Computed values

We ran r2SCAN on HSE06 geometries on C on O's site next to a vacancy of O in monoclinic ZrO2 in P21/c (charge -1, spin 1/2, on the O site with 4 Zr at a mean 2.21 Å and the O site with 3 Zr at a mean 2.09 Å, about C1 symmetry, nucleus: Zr with 6 O at 2.10 to 2.30 Å and 1 C at 2.19 Å, 6.19 Å from the atom with the most spin) (remark: hardly checked against measurements for such a metal; much of the isotropic part may be the PAW potential's error; the isotropic part is numerically unsure by about 3 MHz; the orbital term is left out, and may be large; the isotropic part lacks core polarization; in a test radical the isotropic part was over 25% off the all-electron value) and found that its isotropic ⁹¹Zr hyperfine coupling a is -13.5 MHz.
We ran HSE06 on the H$_{\mathrm{i}}$-F$_{\mathrm{O}}$ complex in HfO$_{4}$Zr in Pc, No. 7 (polar orthorhombic phase, Hf and Zr in alternate (001) planes, charge +1, spin 1/2, on the O site with 1 Hf and 2 Zr at a mean 2.11 Å, about C1 symmetry, nucleus: Zr with 6 O at 2.10 to 2.40 Å and 1 F at 2.20 Å, with the most spin) (remark: hardly checked against measurements for such a metal; this charge is never the stable one; much of the isotropic part may be the PAW potential's error; the isotropic part is numerically unsure by about 3 MHz; the orbital term is left out, and may be large; the isotropic part lacks core polarization) and found that its isotropic ⁹¹Zr hyperfine coupling a is 81.9 MHz.